Computed values

* (11-20)-oriented ordered Sn$_{0.25}$Ge$_{0.75}$ surface (R3m, #160), H-terminated 6.3 Å slab: PET-OMAD-S (machine-learned potential) E$_{surf}$ with the bulk solid and H$_2$ molecules as reference states 0.331 J/m^2
* Al2 La1 O6 Y1 (R32, #155), neutral missing Y atom (v$_{\mathrm{Y}}$), 40-atom cell, μ$_i$ = μ$_i$(pure element): r2SCAN defect formation enthalpy ΔH$_f$ 13.10 eV
* (001)-oriented Ce1 O6 Th2 surface (Immm, #71), 17.5 Å thick: PBEsol E$_{vac}$ − E$_{CBM}$ 2.73 eV
* chalcopyrite CuAlSe2 (I-42d): r2SCAN lattice parameter a 5.596 Å, lattice parameter c 11.04 Å; vs measured: a = 5.606, c = 10.901 Å (chalcopyrite)
* B3 C3 Ca1 (R3m, #160): PBEsol near-Fermi-level density of states (DOS, window half-width ≈ 0.4 eV) 0.295 states/eV per atom
* Cl1 Re3 Se4 (P-1, #2), 2D form, 2 layers thick: PBE+D3(BJ) ionization potential (IP) 6.26 eV
* Lu1 Os4 Sc1 (P6$_3$mc, #186): PET-OMat-S (machine-learned potential) average volume per atom 17.2 Å³/atom
* (10-10)-oriented Ga1 In5 N6 surface (P31m, #157), 10.4 Å thick: r2SCAN calculated band gap 0.63 eV
* MgHgZn3S5 (Cm), neutral Zn vacancy (site 1 of 3), 30-atom cell: vdW-DF-C09 (remark: doubtful: the moment doesn't fit the electron count, so bands are partly filled on this k-mesh) total magnetic moment per cell 0.971 μB, largest atomic spin magnetic moment 0.201 μB
* (0001)-oriented A-Gd$_2$O$_3$ surface, 5.8 Å thick: r2SCAN largest atomic spin magnetic moment 6.752 μB
* C2 Si1 Zr1 (P6$_3$mc, #186): PBEsol lattice parameter a 3.284 Å, lattice parameter c 11.23 Å, ρ$_{calc}$ 4.538 g cm⁻³, average nearest-neighbor distance 1.970 Å, minimum distance between any two atoms 1.897 Å
* ordered Ga$_{0.75}$Al$_{0.25}$N (P3m1, #156), Pb atom occupying an Al lattice site (Pb$_{\mathrm{Al}}$), +3% (0001) epitaxial strain, dopant fraction 1/4: PBEsol lattice parameter a 3.260 Å, lattice parameter c 10.35 Å, mean distance between the dopant and its 4 nearest neighbours 2.229 Å, change in average atomic volume 2.198 %